elemental silicon (Si), point defect Nb$_{\mathrm{i}}$, charge +1, spin 1, about C3v symmetry by DD-PBE0 on HSE06 geometries (remark: sensitive to the k-mesh) -> net unpaired spin on all niobium atoms combined 0.69 electrons, net unpaired spin on all silicon atoms combined 1.31 electrons